Computed values

Q: What does ωB97X-D3(BJ) give for the gas-phase ligand exchange Cu(acac)2 + AlI3 → Cu(acac)I + Al(acac)I2 (acac: acetylacetonate)?
A: The d(Cu–I) of the new bond in the first product is 2.40 Å, the MBO(Cu–I) for the new bond in the first product is 1.16, the Hirshfeld partial charge on the Cu atom of the first product is 0.54 e, the d(Al–O) of the new bond in the second product is 1.80 Å, the Mayer bond order (MBO) of the newly formed Al–O bond in the second product is 1.59 and the Hirshfeld atomic charge of Al in the second reaction product is 0.38 e.